compound  space group  system  functional  remark  result  measured
BAl5N6  R32  -  PBE  without LO-TO splitting  top zone-centre optical mode 978 1/cm  -
tetragonal GaCu2BTe4  I-4, #82  -  r2SCAN  -  electron effective mass m* 0.38 mₑ  -
trigonal ordered AlSe0.75S0.25  P3m1, #156  (0001) plane strained biaxially by +0.8%  PBE+rVV10L  -  theoretical E_gap 1.10 eV  -
HfMo3N4  P2/m  +6.75% shear strain between [001] and [010]  PBE  -  mean density of states in a window of roughly ±0.2 eV centred on EF 0.436 states/eV per atom; strain energy 34.73 meV atom⁻¹; shearing stress (τ) 15.56 GPa  -
BiSbS3  -  2D sheet  LDA  -  electron affinity (EA) 5.27 eV  -
monoclinic CrNa3F7  Cm, #8  -  PBE+U  -  a 7.512 Å; lattice constant b 7.767 Å; length of lattice vector c 6.000 Å; lattice parameter β (conventional cell) 124.0 degrees  -
orthorhombic SnTiPb2O6  Pmm2, #25  -  PBE  -  theoretical smallest direct gap 2.192 eV  -
trigonal MgSiBi2  P3m1, #156  -  PBE  -  mean density of states in a window of roughly ±0.2 eV centred on EF 0.453 states/eV per atom; mean Fermi speed 3.499 10⁵ m/s  -
triclinic SnGe2Te2Se  P1, #1  -  HSE06@PBE  -  theoretical E_gap 0.51 eV  -
alpha-quartz GeO2  P3221  -  r2SCAN  -  ΔEf -1.76 eV per atom  formation enthalpy = -1.904 eV/atom (quartz type)
trigonal ordered Ge0.75Si0.25  P3m1, #156  shear strain of +3.6% between the [1-100] and [0001] directions  GFN1-xTB (tight binding)  -  strain energy 2.690 meV atom⁻¹; shearing stress (τ) 1.005 GPa  -
trigonal Hg2CdS3  P3m1, #156  -  LAK  -  cell volume per atom 27.3 A^3/atom  -
RuNiAl2  P4/mmm  +2.4% uniaxial strain along [001]  LAK  -  DOS at EF 0.349 states/eV per atom; mean Fermi speed 5.189 10⁵ m/s  -
hexagonal Ni5Gd  P6/mmm, #191  uniaxial [11-20] strain of -1.5%  PBEsol  -  mean density of states in a window of roughly ±0.2 eV centred on EF 1.102 states/eV per atom; spin polarization near the Fermi level -12.59 %; maximum local spin moment 6.865 μB; strain energy 1.797 meV atom⁻¹; longitudinal stress in uniaxial tension (+) or compression (−) -2.948 GPa  -
trigonal ZrGeSi2O8  P3m1, #156  -  r2SCAN  -  ΔEf -2.72 eV per atom  -
cubic ordered GaSb0.75As0.25  P-43m, #215  uniaxial [001] strain of +2%  SevenNet-l3i5 (machine-learned potential)  -  strain energy 1.366 meV atom⁻¹; longitudinal stress in uniaxial tension (+) or compression (−) 0.795 GPa  -